Computed values

Calculations on rock-salt silver bromide (110) (Fm-3m) (14.0-Å-thick slab) with HSE06@PBE yield an electron affinity χ of 4.44 eV. Experimentally, AgBr (Fm-3m) has an electron affinity of 3.5 eV (p-type). Calculations on In2Al5GaSb2As6 (Fmm2) with hybrid DFT (HSE06) yield a ρ of 4.556 g/cm³, an avg. NN distance rNN of 2.520 Å, a length of lattice vector a of 8.336 Å, a unit-cell edge length b of 8.341 Å, a c of 23.64 Å and an avg. distance from Al to its 4 NNs of 2.529 Å. Calculations on Nb substituting for Pt in PtTe2 (P-3m1) (5.56% Nb) with r2SCAN+SOC yield a DOS within ~0.4 eV of EF of 0.422 states/eV per atom. Calculations on the (100) surface of NaLiTe (P4/nmm) (9.0 Å film) with sX-LDA (remark: doubtful: it includes the strain energy of another functional's geometry) yield a surface energy σ of 0.44 J/m². Calculations on Sb replacing Bi in La3Cu3Bi4 (I-43d) (1 in every 16 substituted) with DFT (PBEsol) yield a substitution energy of -0.42 eV. With HISS, we obtain for Nb replacing La in orthorhombic lanthanum gallate (1 in every 8 substituted) a calculated highest occupied to lowest unoccupied eigenvalue gap of 3.005 eV, a net spin magnetic moment per cell of 2 μB and a largest local spin magnetic moment μ_spin of 1.132 μB. With DFT (r2SCAN), we obtain for the (010) surface of Au3Sb2 (Pbam) (12.6 Å film) (remark: doubtful) a DOS within ~0.2 eV of EF of 0.349 states/eV per atom. Calculations on MgFeIr2 (Fm-3m) with rVV10 yield a volume of 14.5 Å^3/atom. With DFT-LDA, we obtain for CaBi2O6 (11-20) (P-31m) (5.5-Å-thick slab) a calculated smallest direct gap of 0.898 eV. Calculations on Ta2Mn (001) (I4/mmm) (14.5-Å-thick slab) with DFT (r2SCAN) yield an electron work function of 4.39 eV. With DFT (r2SCAN), we obtain for MgZn6Se7 (R3m) a length of lattice vector a of 4.029 Å and a c of 69.33 Å. Calculations on MgPb3S3Se (P1) with DFT (r2SCAN) yield a length of lattice vector a of 4.115 Å, a unit-cell edge length b of 7.181 Å and a c of 7.262 Å.